Relaxed structures from a DFT study of an adlayer of P(CH3)3 on Al/Cu-terminated η2-CuAl(001) (axes b < c < a)

They can include metastable forms and reference structures, such as a clean host or a free molecule. Learned potentials proposed many of the starting structures, and made any amorphous part.

A slab (Al60C3Cu55H9P), relaxed in rev-vdW-DF2 with the first 80 atoms held:
128
Lattice="11.861 0 0 -5.7262 10.3872 0 0 0 30" pbc="T T F"
Al 3.222 1.439 6
Cu 5.719 1.651 6.026
Al -0.295 3.516 6
Cu 2.202 3.728 6.026
Al 8.048 5.594 6
Cu -1.315 5.806 6.026
Al 4.531 7.671 6
Cu 7.028 7.883 6.026
Al 1.013 9.749 6
Cu 3.511 9.961 6.026
Al 8.217 1.863 6.053
Al 4.699 3.94 6.053
Al 1.182 6.018 6.053
Al -2.335 8.095 6.053
Al 6.008 10.173 6.053
Cu 1.074 1.818 7.314
Cu 9.417 3.895 7.314
Cu 5.9 5.973 7.314
Cu 2.382 8.05 7.314
Cu -1.135 10.128 7.314
Cu 10.333 1.429 7.399
Cu 6.815 3.507 7.399
Cu 3.298 5.584 7.399
Cu -0.219 7.662 7.399
Cu -3.737 9.739 7.399
Al 5.745 1.694 8.638
Al 2.228 3.772 8.638
Al -1.29 5.849 8.638
Al 7.054 7.926 8.638
Al 3.536 10.004 8.638
Al 2.954 0.985 8.86
Al -0.563 3.063 8.86
Al 7.78 5.14 8.86
Al 4.263 7.217 8.86
Al 0.745 9.295 8.86
Al 0.163 0.276 9.083
Al 8.507 2.353 9.083
Al 4.989 4.431 9.083
Al 1.472 6.508 9.083
Al -2.046 8.586 9.083
Cu 7.436 0.541 10.321
Cu 3.919 2.618 10.321
Cu 0.401 4.696 10.321
Cu -3.116 6.773 10.321
Cu 5.227 8.851 10.321
Cu 4.834 0.152 10.406
Cu 1.317 2.229 10.406
Cu -2.201 4.307 10.406
Cu 6.143 6.384 10.406
Cu 2.625 8.462 10.406
Al 9.552 0.107 11.668
Cu 0.189 0.319 11.694
Al 2.686 0.531 11.72
Al 6.035 2.185 11.668
Cu 8.532 2.397 11.694
Al -0.832 2.608 11.72
Al 2.517 4.262 11.668
Cu 5.015 4.474 11.694
Al 7.512 4.686 11.72
Al -1 6.34 11.668
Cu 1.497 6.551 11.694
Al 3.995 6.763 11.72
Al -4.518 8.417 11.668
Cu -2.02 8.629 11.694
Al 0.477 8.841 11.72
Cu 7.404 0.486 12.982
Cu 3.886 2.564 12.982
Cu 0.369 4.641 12.982
Cu -3.148 6.718 12.982
Cu 5.195 8.796 12.982
Cu 4.802 0.097 13.067
Cu 1.284 2.175 13.067
Cu -2.233 4.252 13.067
Cu 6.111 6.33 13.067
Cu 2.593 8.407 13.067
Al 0.214 0.362 14.305
Al 8.557 2.44 14.305
Al 5.04 4.517 14.305
Al 1.523 6.595 14.305
Al -1.995 8.672 14.305
Al 5.782 1.762 14.536
Al -1.247 5.915 14.535
Al 7.093 7.99 14.543
Al 3.573 10.069 14.542
Al 2.259 3.826 14.553
Al 3.006 1.015 14.744
Al -0.562 3.123 14.744
Al 7.812 5.195 14.759
Al 4.296 7.274 14.768
Al 0.779 9.349 14.76
Cu 10.26 1.295 16.074
Cu 6.743 3.372 16.07
Cu 3.217 5.448 16.075
Cu -0.302 7.533 16.071
Cu -3.819 9.611 16.074
Cu 7.697 0.99 16.185
Cu 4.172 3.07 16.177
Cu 0.675 5.136 16.177
Cu -2.849 7.219 16.185
Cu 5.496 9.305 16.194
Al 0.615 1.041 17.132
Al 8.944 3.084 17.118
Al 5.438 5.183 17.068
Al 1.912 7.263 17.072
Al -1.617 9.322 17.117
Cu 3.056 1.157 17.247
Cu -0.462 3.234 17.249
Al 5.513 1.331 17.32
Cu 7.887 5.306 17.27
Al -1.496 5.47 17.319
Cu 4.364 7.39 17.283
Al 6.841 7.559 17.329
Cu 0.839 9.469 17.27
Al 3.317 9.639 17.328
Al 2.038 3.453 17.446
P 2.359 3.988 19.804
H 4.555 5.003 19.965
H 2.074 6.389 19.972
H 4.643 3.221 20.087
H 0.515 5.529 20.127
C 4.082 4.112 20.405
C 1.574 5.518 20.423
H 2.108 1.708 20.578
H 0.554 2.58 20.59
C 1.624 2.663 20.83
H 4.108 4.195 21.502
H 1.655 5.583 21.518
H 1.752 2.875 21.901

A slab (Al60C3Cu55H9P), relaxed in rev-vdW-DF2 with the first 80 atoms held:
128
Lattice="11.861 0 0 -5.7262 10.3872 0 0 0 30" pbc="T T F"
Al 3.222 1.439 6
Cu 5.719 1.651 6.026
Al -0.295 3.516 6
Cu 2.202 3.728 6.026
Al 8.048 5.594 6
Cu -1.315 5.806 6.026
Al 4.531 7.671 6
Cu 7.028 7.883 6.026
Al 1.013 9.749 6
Cu 3.511 9.961 6.026
Al 8.217 1.863 6.053
Al 4.699 3.94 6.053
Al 1.182 6.018 6.053
Al -2.335 8.095 6.053
Al 6.008 10.173 6.053
Cu 1.074 1.818 7.314
Cu 9.417 3.895 7.314
Cu 5.9 5.973 7.314
Cu 2.382 8.05 7.314
Cu -1.135 10.128 7.314
Cu 10.333 1.429 7.399
Cu 6.815 3.507 7.399
Cu 3.298 5.584 7.399
Cu -0.219 7.662 7.399
Cu -3.737 9.739 7.399
Al 5.745 1.694 8.638
Al 2.228 3.772 8.638
Al -1.29 5.849 8.638
Al 7.054 7.926 8.638
Al 3.536 10.004 8.638
Al 2.954 0.985 8.86
Al -0.563 3.063 8.86
Al 7.78 5.14 8.86
Al 4.263 7.217 8.86
Al 0.745 9.295 8.86
Al 0.163 0.276 9.083
Al 8.507 2.353 9.083
Al 4.989 4.431 9.083
Al 1.472 6.508 9.083
Al -2.046 8.586 9.083
Cu 7.436 0.541 10.321
Cu 3.919 2.618 10.321
Cu 0.401 4.696 10.321
Cu -3.116 6.773 10.321
Cu 5.227 8.851 10.321
Cu 4.834 0.152 10.406
Cu 1.317 2.229 10.406
Cu -2.201 4.307 10.406
Cu 6.143 6.384 10.406
Cu 2.625 8.462 10.406
Al 9.552 0.107 11.668
Cu 0.189 0.319 11.694
Al 2.686 0.531 11.72
Al 6.035 2.185 11.668
Cu 8.532 2.397 11.694
Al -0.832 2.608 11.72
Al 2.517 4.262 11.668
Cu 5.015 4.474 11.694
Al 7.512 4.686 11.72
Al -1 6.34 11.668
Cu 1.497 6.551 11.694
Al 3.995 6.763 11.72
Al -4.518 8.417 11.668
Cu -2.02 8.629 11.694
Al 0.477 8.841 11.72
Cu 7.404 0.486 12.982
Cu 3.886 2.564 12.982
Cu 0.369 4.641 12.982
Cu -3.148 6.718 12.982
Cu 5.195 8.796 12.982
Cu 4.802 0.097 13.067
Cu 1.284 2.175 13.067
Cu -2.233 4.252 13.067
Cu 6.111 6.33 13.067
Cu 2.593 8.407 13.067
Al 0.214 0.362 14.305
Al 8.557 2.44 14.305
Al 5.04 4.517 14.305
Al 1.523 6.595 14.305
Al -1.995 8.672 14.305
Al 5.792 1.769 14.523
Al 2.272 3.85 14.521
Al -1.253 5.913 14.529
Al 7.092 7.991 14.528
Al 3.574 10.067 14.529
Al 2.988 1.042 14.771
Al -0.531 3.113 14.76
Al 7.811 5.185 14.753
Al 4.287 7.266 14.752
Al 0.774 9.347 14.76
Cu 10.249 1.289 16.068
Cu 6.708 3.385 16.088
Cu 3.242 5.431 16.089
Cu -0.302 7.521 16.068
Cu -3.821 9.597 16.073
Cu 7.696 0.975 16.178
Cu 4.174 3.05 16.167
Cu 0.655 5.134 16.178
Cu -2.863 7.207 16.171
Cu 5.485 9.281 16.172
Al 0.579 0.984 17.128
Al 8.917 3.07 17.112
Al 1.9 7.215 17.113
Al -1.626 9.294 17.126
Cu 3.042 1.134 17.287
Al 5.508 1.288 17.267
Cu -0.482 3.216 17.269
Al 1.984 3.367 17.262
Cu 7.867 5.285 17.256
Al -1.529 5.461 17.308
Cu 4.347 7.363 17.255
Al 6.784 7.47 17.257
Cu 0.839 9.441 17.268
Al 3.311 9.608 17.308
Al 5.352 5.045 17.404
P 5.112 4.632 19.817
H 5.494 2.252 20.115
H 2.941 3.59 20.12
H 7.018 3.18 20.187
H 2.829 5.371 20.173
C 5.965 3.167 20.505
C 3.42 4.504 20.502
H 6.9 6.122 20.492
H 5.324 6.952 20.487
C 5.839 6.02 20.762
H 5.91 3.164 21.605
H 3.445 4.469 21.602
H 5.744 5.846 21.845

A slab (Al60C3Cu55H9P), relaxed in rev-vdW-DF2 with the first 80 atoms held:
128
Lattice="11.861 0 0 -5.7262 10.3872 0 0 0 30" pbc="T T F"
Al 3.222 1.439 6
Cu 5.719 1.651 6.026
Al -0.295 3.516 6
Cu 2.202 3.728 6.026
Al 8.048 5.594 6
Cu -1.315 5.806 6.026
Al 4.531 7.671 6
Cu 7.028 7.883 6.026
Al 1.013 9.749 6
Cu 3.511 9.961 6.026
Al 8.217 1.863 6.053
Al 4.699 3.94 6.053
Al 1.182 6.018 6.053
Al -2.335 8.095 6.053
Al 6.008 10.173 6.053
Cu 1.074 1.818 7.314
Cu 9.417 3.895 7.314
Cu 5.9 5.973 7.314
Cu 2.382 8.05 7.314
Cu -1.135 10.128 7.314
Cu 10.333 1.429 7.399
Cu 6.815 3.507 7.399
Cu 3.298 5.584 7.399
Cu -0.219 7.662 7.399
Cu -3.737 9.739 7.399
Al 5.745 1.694 8.638
Al 2.228 3.772 8.638
Al -1.29 5.849 8.638
Al 7.054 7.926 8.638
Al 3.536 10.004 8.638
Al 2.954 0.985 8.86
Al -0.563 3.063 8.86
Al 7.78 5.14 8.86
Al 4.263 7.217 8.86
Al 0.745 9.295 8.86
Al 0.163 0.276 9.083
Al 8.507 2.353 9.083
Al 4.989 4.431 9.083
Al 1.472 6.508 9.083
Al -2.046 8.586 9.083
Cu 7.436 0.541 10.321
Cu 3.919 2.618 10.321
Cu 0.401 4.696 10.321
Cu -3.116 6.773 10.321
Cu 5.227 8.851 10.321
Cu 4.834 0.152 10.406
Cu 1.317 2.229 10.406
Cu -2.201 4.307 10.406
Cu 6.143 6.384 10.406
Cu 2.625 8.462 10.406
Al 9.552 0.107 11.668
Cu 0.189 0.319 11.694
Al 2.686 0.531 11.72
Al 6.035 2.185 11.668
Cu 8.532 2.397 11.694
Al -0.832 2.608 11.72
Al 2.517 4.262 11.668
Cu 5.015 4.474 11.694
Al 7.512 4.686 11.72
Al -1 6.34 11.668
Cu 1.497 6.551 11.694
Al 3.995 6.763 11.72
Al -4.518 8.417 11.668
Cu -2.02 8.629 11.694
Al 0.477 8.841 11.72
Cu 7.404 0.486 12.982
Cu 3.886 2.564 12.982
Cu 0.369 4.641 12.982
Cu -3.148 6.718 12.982
Cu 5.195 8.796 12.982
Cu 4.802 0.097 13.067
Cu 1.284 2.175 13.067
Cu -2.233 4.252 13.067
Cu 6.111 6.33 13.067
Cu 2.593 8.407 13.067
Al 0.214 0.362 14.305
Al 8.557 2.44 14.305
Al 5.04 4.517 14.305
Al 1.523 6.595 14.305
Al -1.995 8.672 14.305
Al 5.782 1.763 14.535
Al -1.248 5.914 14.536
Al 7.093 7.991 14.542
Al 3.573 10.069 14.543
Al 2.259 3.825 14.552
Al 3.006 1.015 14.745
Al -0.562 3.122 14.744
Al 7.812 5.195 14.759
Al 4.297 7.274 14.768
Al 0.778 9.349 14.759
Cu 10.26 1.295 16.075
Cu 6.742 3.373 16.07
Cu 3.218 5.448 16.075
Cu -0.302 7.533 16.07
Cu -3.819 9.61 16.075
Cu 7.697 0.99 16.185
Cu 4.171 3.07 16.177
Cu 0.674 5.136 16.177
Cu -2.849 7.219 16.185
Cu 5.496 9.306 16.195
Al 0.615 1.042 17.131
Al 8.944 3.084 17.118
Al 5.437 5.181 17.072
Al 1.913 7.265 17.067
Al -1.618 9.322 17.118
Cu 3.055 1.157 17.249
Cu -0.462 3.234 17.248
Al 5.512 1.331 17.319
Cu 7.886 5.307 17.27
Al -1.496 5.47 17.32
Cu 4.365 7.39 17.282
Al 6.84 7.558 17.328
Cu 0.839 9.469 17.269
Al 3.317 9.64 17.329
Al 2.04 3.453 17.448
P 2.356 3.998 19.804
H 4.605 4.888 19.979
H 2.203 6.413 19.96
H 4.587 3.108 20.129
H 0.595 5.642 20.084
C 4.075 4.034 20.427
C 1.646 5.573 20.402
H 1.973 1.743 20.595
H 0.468 2.697 20.579
C 1.538 2.725 20.831
H 4.092 4.133 21.523
H 1.706 5.638 21.499
H 1.664 2.94 21.902

A slab (Al60C3Cu55H9P), relaxed in rev-vdW-DF2 with the first 80 atoms held:
128
Lattice="11.861 0 0 -5.7262 10.3872 0 0 0 30" pbc="T T F"
Al 3.222 1.439 6
Cu 5.719 1.651 6.026
Al -0.295 3.516 6
Cu 2.202 3.728 6.026
Al 8.048 5.594 6
Cu -1.315 5.806 6.026
Al 4.531 7.671 6
Cu 7.028 7.883 6.026
Al 1.013 9.749 6
Cu 3.511 9.961 6.026
Al 8.217 1.863 6.053
Al 4.699 3.94 6.053
Al 1.182 6.018 6.053
Al -2.335 8.095 6.053
Al 6.008 10.173 6.053
Cu 1.074 1.818 7.314
Cu 9.417 3.895 7.314
Cu 5.9 5.973 7.314
Cu 2.382 8.05 7.314
Cu -1.135 10.128 7.314
Cu 10.333 1.429 7.399
Cu 6.815 3.507 7.399
Cu 3.298 5.584 7.399
Cu -0.219 7.662 7.399
Cu -3.737 9.739 7.399
Al 5.745 1.694 8.638
Al 2.228 3.772 8.638
Al -1.29 5.849 8.638
Al 7.054 7.926 8.638
Al 3.536 10.004 8.638
Al 2.954 0.985 8.86
Al -0.563 3.063 8.86
Al 7.78 5.14 8.86
Al 4.263 7.217 8.86
Al 0.745 9.295 8.86
Al 0.163 0.276 9.083
Al 8.507 2.353 9.083
Al 4.989 4.431 9.083
Al 1.472 6.508 9.083
Al -2.046 8.586 9.083
Cu 7.436 0.541 10.321
Cu 3.919 2.618 10.321
Cu 0.401 4.696 10.321
Cu -3.116 6.773 10.321
Cu 5.227 8.851 10.321
Cu 4.834 0.152 10.406
Cu 1.317 2.229 10.406
Cu -2.201 4.307 10.406
Cu 6.143 6.384 10.406
Cu 2.625 8.462 10.406
Al 9.552 0.107 11.668
Cu 0.189 0.319 11.694
Al 2.686 0.531 11.72
Al 6.035 2.185 11.668
Cu 8.532 2.397 11.694
Al -0.832 2.608 11.72
Al 2.517 4.262 11.668
Cu 5.015 4.474 11.694
Al 7.512 4.686 11.72
Al -1 6.34 11.668
Cu 1.497 6.551 11.694
Al 3.995 6.763 11.72
Al -4.518 8.417 11.668
Cu -2.02 8.629 11.694
Al 0.477 8.841 11.72
Cu 7.404 0.486 12.982
Cu 3.886 2.564 12.982
Cu 0.369 4.641 12.982
Cu -3.148 6.718 12.982
Cu 5.195 8.796 12.982
Cu 4.802 0.097 13.067
Cu 1.284 2.175 13.067
Cu -2.233 4.252 13.067
Cu 6.111 6.33 13.067
Cu 2.593 8.407 13.067
Al 0.214 0.362 14.305
Al 8.557 2.44 14.305
Al 5.04 4.517 14.305
Al 1.523 6.595 14.305
Al -1.995 8.672 14.305
Al 5.794 1.772 14.519
Al 2.269 3.847 14.525
Al -1.253 5.913 14.529
Al 7.092 7.991 14.528
Al 3.574 10.067 14.529
Al 2.988 1.042 14.771
Al -0.532 3.114 14.76
Al 7.811 5.184 14.752
Al 4.288 7.267 14.752
Al 0.774 9.348 14.76
Cu 10.249 1.289 16.068
Cu 6.708 3.383 16.091
Cu 3.243 5.432 16.085
Cu -0.301 7.52 16.068
Cu -3.82 9.597 16.073
Cu 7.698 0.974 16.177
Cu 4.173 3.05 16.166
Cu 0.657 5.133 16.177
Cu -2.863 7.207 16.172
Cu 5.486 9.282 16.17
Al 0.582 0.987 17.123
Al 8.918 3.069 17.115
Al 1.902 7.214 17.11
Al -1.627 9.291 17.13
Cu 3.043 1.133 17.285
Al 5.508 1.283 17.256
Cu -0.48 3.216 17.269
Al 1.989 3.371 17.275
Cu 7.867 5.283 17.253
Al -1.528 5.46 17.308
Cu 4.349 7.364 17.255
Al 6.784 7.471 17.258
Cu 0.841 9.439 17.269
Al 3.312 9.608 17.309
Al 5.35 5.046 17.402
P 5.087 4.652 19.814
H 4.946 2.247 20.107
H 2.733 4.117 20.101
H 6.637 2.818 20.165
H 3.03 5.873 20.201
C 5.61 3.035 20.493
C 3.408 4.886 20.505
H 7.154 5.733 20.473
H 5.783 6.87 20.497
C 6.098 5.849 20.758
H 5.569 3.042 21.593
H 3.424 4.816 21.603
H 5.982 5.689 21.841

A slab (Al60C3Cu55H9P), relaxed in rev-vdW-DF2 with the first 80 atoms held:
128
Lattice="11.861 0 0 -5.7262 10.3872 0 0 0 30" pbc="T T F"
Al 3.222 1.439 6
Cu 5.719 1.651 6.026
Al -0.295 3.516 6
Cu 2.202 3.728 6.026
Al 8.048 5.594 6
Cu -1.315 5.806 6.026
Al 4.531 7.671 6
Cu 7.028 7.883 6.026
Al 1.013 9.749 6
Cu 3.511 9.961 6.026
Al 8.217 1.863 6.053
Al 4.699 3.94 6.053
Al 1.182 6.018 6.053
Al -2.335 8.095 6.053
Al 6.008 10.173 6.053
Cu 1.074 1.818 7.314
Cu 9.417 3.895 7.314
Cu 5.9 5.973 7.314
Cu 2.382 8.05 7.314
Cu -1.135 10.128 7.314
Cu 10.333 1.429 7.399
Cu 6.815 3.507 7.399
Cu 3.298 5.584 7.399
Cu -0.219 7.662 7.399
Cu -3.737 9.739 7.399
Al 5.745 1.694 8.638
Al 2.228 3.772 8.638
Al -1.29 5.849 8.638
Al 7.054 7.926 8.638
Al 3.536 10.004 8.638
Al 2.954 0.985 8.86
Al -0.563 3.063 8.86
Al 7.78 5.14 8.86
Al 4.263 7.217 8.86
Al 0.745 9.295 8.86
Al 0.163 0.276 9.083
Al 8.507 2.353 9.083
Al 4.989 4.431 9.083
Al 1.472 6.508 9.083
Al -2.046 8.586 9.083
Cu 7.436 0.541 10.321
Cu 3.919 2.618 10.321
Cu 0.401 4.696 10.321
Cu -3.116 6.773 10.321
Cu 5.227 8.851 10.321
Cu 4.834 0.152 10.406
Cu 1.317 2.229 10.406
Cu -2.201 4.307 10.406
Cu 6.143 6.384 10.406
Cu 2.625 8.462 10.406
Al 9.552 0.107 11.668
Cu 0.189 0.319 11.694
Al 2.686 0.531 11.72
Al 6.035 2.185 11.668
Cu 8.532 2.397 11.694
Al -0.832 2.608 11.72
Al 2.517 4.262 11.668
Cu 5.015 4.474 11.694
Al 7.512 4.686 11.72
Al -1 6.34 11.668
Cu 1.497 6.551 11.694
Al 3.995 6.763 11.72
Al -4.518 8.417 11.668
Cu -2.02 8.629 11.694
Al 0.477 8.841 11.72
Cu 7.404 0.486 12.982
Cu 3.886 2.564 12.982
Cu 0.369 4.641 12.982
Cu -3.148 6.718 12.982
Cu 5.195 8.796 12.982
Cu 4.802 0.097 13.067
Cu 1.284 2.175 13.067
Cu -2.233 4.252 13.067
Cu 6.111 6.33 13.067
Cu 2.593 8.407 13.067
Al 0.214 0.362 14.305
Al 8.557 2.44 14.305
Al 5.04 4.517 14.305
Al 1.523 6.595 14.305
Al -1.995 8.672 14.305
Al 5.786 1.774 14.519
Al 2.257 3.843 14.527
Al -1.25 5.917 14.536
Al 7.102 7.987 14.527
Al 3.587 10.079 14.519
Al 2.995 1.042 14.763
Al -0.532 3.12 14.766
Al 7.815 5.196 14.766
Al 4.293 7.281 14.763
Al 0.8 9.388 14.875
Cu 10.253 1.297 16.077
Cu 6.739 3.373 16.077
Cu 3.229 5.442 16.06
Cu -0.295 7.533 16.073
Cu -3.828 9.61 16.06
Cu 7.69 0.971 16.208
Cu 4.167 3.071 16.154
Cu 0.662 5.141 16.193
Cu -2.852 7.217 16.193
Cu 5.504 9.286 16.154
Al 1.931 7.256 17.029
Al -1.613 9.348 17.03
Al 0.594 1.003 17.126
Al 8.932 3.074 17.137
Al 5.418 5.159 17.126
Cu 3.052 1.157 17.276
Al 5.51 1.353 17.282
Cu -0.466 3.226 17.279
Al 2.004 3.397 17.316
Cu 7.877 5.304 17.279
Al -1.512 5.473 17.327
Cu 4.366 7.386 17.276
Al 6.834 7.55 17.316
Al 3.351 9.633 17.28
Cu 0.836 9.448 17.523
P 0.721 9.249 19.783
H 0.954 6.852 20.122
H -1.517 8.365 20.137
H 2.529 7.681 20.231
H -1.495 10.145 20.243
H 8.34 0.24 20.428
H 6.824 1.172 20.431
C 1.469 7.741 20.517
C -0.957 9.229 20.527
C 7.277 0.209 20.711
H 1.384 7.749 21.614
H -0.904 9.158 21.624
H 7.19 0.063 21.798

A slab (Al60C6Cu55H18P2), relaxed in rev-vdW-DF2 with the first 80 atoms held:
141
Lattice="11.861 0 0 -5.7262 10.3872 0 0 0 30" pbc="T T F"
Al 3.222 1.439 6
Cu 5.719 1.651 6.026
Al -0.295 3.516 6
Cu 2.202 3.728 6.026
Al 8.048 5.594 6
Cu -1.315 5.806 6.026
Al 4.531 7.671 6
Cu 7.028 7.883 6.026
Al 1.013 9.749 6
Cu 3.511 9.961 6.026
Al 8.217 1.863 6.053
Al 4.699 3.94 6.053
Al 1.182 6.018 6.053
Al -2.335 8.095 6.053
Al 6.008 10.173 6.053
Cu 1.074 1.818 7.314
Cu 9.417 3.895 7.314
Cu 5.9 5.973 7.314
Cu 2.382 8.05 7.314
Cu -1.135 10.128 7.314
Cu 10.333 1.429 7.399
Cu 6.815 3.507 7.399
Cu 3.298 5.584 7.399
Cu -0.219 7.662 7.399
Cu -3.737 9.739 7.399
Al 5.745 1.694 8.638
Al 2.228 3.772 8.638
Al -1.29 5.849 8.638
Al 7.054 7.926 8.638
Al 3.536 10.004 8.638
Al 2.954 0.985 8.86
Al -0.563 3.063 8.86
Al 7.78 5.14 8.86
Al 4.263 7.217 8.86
Al 0.745 9.295 8.86
Al 0.163 0.276 9.083
Al 8.507 2.353 9.083
Al 4.989 4.431 9.083
Al 1.472 6.508 9.083
Al -2.046 8.586 9.083
Cu 7.436 0.541 10.321
Cu 3.919 2.618 10.321
Cu 0.401 4.696 10.321
Cu -3.116 6.773 10.321
Cu 5.227 8.851 10.321
Cu 4.834 0.152 10.406
Cu 1.317 2.229 10.406
Cu -2.201 4.307 10.406
Cu 6.143 6.384 10.406
Cu 2.625 8.462 10.406
Al 9.552 0.107 11.668
Cu 0.189 0.319 11.694
Al 2.686 0.531 11.72
Al 6.035 2.185 11.668
Cu 8.532 2.397 11.694
Al -0.832 2.608 11.72
Al 2.517 4.262 11.668
Cu 5.015 4.474 11.694
Al 7.512 4.686 11.72
Al -1 6.34 11.668
Cu 1.497 6.551 11.694
Al 3.995 6.763 11.72
Al -4.518 8.417 11.668
Cu -2.02 8.629 11.694
Al 0.477 8.841 11.72
Cu 7.404 0.486 12.982
Cu 3.886 2.564 12.982
Cu 0.369 4.641 12.982
Cu -3.148 6.718 12.982
Cu 5.195 8.796 12.982
Cu 4.802 0.097 13.067
Cu 1.284 2.175 13.067
Cu -2.233 4.252 13.067
Cu 6.111 6.33 13.067
Cu 2.593 8.407 13.067
Al 0.214 0.362 14.305
Al 8.557 2.44 14.305
Al 5.04 4.517 14.305
Al 1.523 6.595 14.305
Al -1.995 8.672 14.305
Al 5.783 1.76 14.543
Al -1.253 5.911 14.543
Al 3.576 10.069 14.543
Al 2.259 3.831 14.55
Al 7.09 7.983 14.551
Al -0.557 3.119 14.744
Al 7.827 5.172 14.743
Al 3.003 1.018 14.751
Al 4.268 7.276 14.751
Al 0.778 9.35 14.758
Cu 10.259 1.299 16.073
Cu 6.738 3.378 16.073
Cu 3.224 5.444 16.075
Cu -0.297 7.53 16.064
Cu -3.823 9.606 16.075
Cu 7.703 0.992 16.188
Cu 4.177 3.073 16.181
Cu 0.672 5.14 16.186
Cu -2.858 7.225 16.187
Cu 5.501 9.296 16.182
Al 0.62 1.054 17.101
Al 8.943 3.092 17.115
Al 5.451 5.207 17.1
Al 1.919 7.269 17.056
Al -1.595 9.345 17.056
Cu 3.058 1.158 17.264
Al 5.521 1.337 17.332
Cu -0.466 3.241 17.253
Cu 7.89 5.311 17.253
Al -1.504 5.486 17.343
Cu 4.364 7.392 17.265
Cu 0.849 9.471 17.27
Al 3.332 9.635 17.332
Al 2.038 3.449 17.437
Al 6.863 7.605 17.438
P 2.389 3.991 19.794
P 7.17 8.171 19.796
H 0.202 0.06 19.929
H 4.783 4.374 19.922
H 2.655 6.399 19.888
H -2.716 9.575 19.887
H 0.943 5.92 20.042
H -2.301 7.845 20.04
H 4.369 2.678 20.253
H 5.059 9.259 20.262
C 1.968 5.68 20.361
C -3.01 8.624 20.36
C 4.075 3.719 20.452
C 6.112 9.509 20.458
H 0.3 3.034 20.563
H 7.355 5.878 20.561
H 1.645 1.869 20.677
H 5.683 6.485 20.683
C 1.354 2.914 20.854
C 6.738 6.74 20.855
H 4.12 3.926 21.533
H 2.043 5.76 21.457
H -2.975 8.729 21.456
H 6.273 9.647 21.539
H 1.482 3.161 21.919
H 6.895 6.971 21.919

A slab (Al60C6Cu55H18P2), relaxed in rev-vdW-DF2 with the first 80 atoms held:
141
Lattice="11.861 0 0 -5.7262 10.3872 0 0 0 30" pbc="T T F"
Al 3.222 1.439 6
Cu 5.719 1.651 6.026
Al -0.295 3.516 6
Cu 2.202 3.728 6.026
Al 8.048 5.594 6
Cu -1.315 5.806 6.026
Al 4.531 7.671 6
Cu 7.028 7.883 6.026
Al 1.013 9.749 6
Cu 3.511 9.961 6.026
Al 8.217 1.863 6.053
Al 4.699 3.94 6.053
Al 1.182 6.018 6.053
Al -2.335 8.095 6.053
Al 6.008 10.173 6.053
Cu 1.074 1.818 7.314
Cu 9.417 3.895 7.314
Cu 5.9 5.973 7.314
Cu 2.382 8.05 7.314
Cu -1.135 10.128 7.314
Cu 10.333 1.429 7.399
Cu 6.815 3.507 7.399
Cu 3.298 5.584 7.399
Cu -0.219 7.662 7.399
Cu -3.737 9.739 7.399
Al 5.745 1.694 8.638
Al 2.228 3.772 8.638
Al -1.29 5.849 8.638
Al 7.054 7.926 8.638
Al 3.536 10.004 8.638
Al 2.954 0.985 8.86
Al -0.563 3.063 8.86
Al 7.78 5.14 8.86
Al 4.263 7.217 8.86
Al 0.745 9.295 8.86
Al 0.163 0.276 9.083
Al 8.507 2.353 9.083
Al 4.989 4.431 9.083
Al 1.472 6.508 9.083
Al -2.046 8.586 9.083
Cu 7.436 0.541 10.321
Cu 3.919 2.618 10.321
Cu 0.401 4.696 10.321
Cu -3.116 6.773 10.321
Cu 5.227 8.851 10.321
Cu 4.834 0.152 10.406
Cu 1.317 2.229 10.406
Cu -2.201 4.307 10.406
Cu 6.143 6.384 10.406
Cu 2.625 8.462 10.406
Al 9.552 0.107 11.668
Cu 0.189 0.319 11.694
Al 2.686 0.531 11.72
Al 6.035 2.185 11.668
Cu 8.532 2.397 11.694
Al -0.832 2.608 11.72
Al 2.517 4.262 11.668
Cu 5.015 4.474 11.694
Al 7.512 4.686 11.72
Al -1 6.34 11.668
Cu 1.497 6.551 11.694
Al 3.995 6.763 11.72
Al -4.518 8.417 11.668
Cu -2.02 8.629 11.694
Al 0.477 8.841 11.72
Cu 7.404 0.486 12.982
Cu 3.886 2.564 12.982
Cu 0.369 4.641 12.982
Cu -3.148 6.718 12.982
Cu 5.195 8.796 12.982
Cu 4.802 0.097 13.067
Cu 1.284 2.175 13.067
Cu -2.233 4.252 13.067
Cu 6.111 6.33 13.067
Cu 2.593 8.407 13.067
Al 0.214 0.362 14.305
Al 8.557 2.44 14.305
Al 5.04 4.517 14.305
Al 1.523 6.595 14.305
Al -1.995 8.672 14.305
Al 5.788 1.76 14.525
Al 2.272 3.851 14.512
Al -1.242 5.926 14.512
Al 7.091 7.996 14.525
Al 3.573 10.066 14.525
Al 2.979 1.038 14.757
Al -0.533 3.114 14.762
Al 7.814 5.188 14.757
Al 4.284 7.264 14.753
Al 0.776 9.336 14.753
Cu 10.246 1.282 16.062
Cu 6.709 3.376 16.079
Cu 3.236 5.425 16.088
Cu -0.329 7.53 16.088
Cu -3.799 9.583 16.079
Cu 7.685 0.967 16.171
Cu 4.174 3.04 16.153
Cu 0.654 5.125 16.168
Cu -2.87 7.201 16.153
Cu 5.48 9.274 16.172
Al 0.58 0.966 17.116
Al 8.91 3.052 17.116
Al 1.881 7.202 17.12
Al 5.466 1.224 17.239
Al 1.98 3.354 17.248
Al -1.537 5.431 17.249
Al 6.776 7.455 17.239
Cu 3.031 1.125 17.263
Cu -0.483 3.198 17.272
Cu 7.865 5.275 17.263
Cu 4.335 7.353 17.258
Cu 0.83 9.424 17.257
Al 3.297 9.599 17.304
Al 5.352 5.038 17.38
Al -1.689 9.197 17.38
P 5.196 4.548 19.789
P -2.042 8.825 19.789
H 6.31 2.389 19.938
H -4.469 8.753 19.938
H 3.382 2.958 20.047
H -2.554 6.468 20.048
H 1.886 0.008 20.188
H 7.441 3.736 20.187
H 2.81 4.634 20.229
H -0.81 6.779 20.228
C 6.436 3.363 20.435
C -3.678 9.336 20.435
H 4.688 0.512 20.524
C 3.619 3.936 20.492
H 6.524 6.431 20.524
H 4.789 6.827 20.517
C -1.812 7.148 20.493
H 0.15 9.574 20.517
C 5.524 6.053 20.782
C -0.884 9.841 20.781
H 6.337 3.24 21.524
H -3.737 9.189 21.525
H 3.685 3.845 21.588
H -1.922 7.163 21.588
H 5.474 5.833 21.86
H -1.05 9.691 21.859
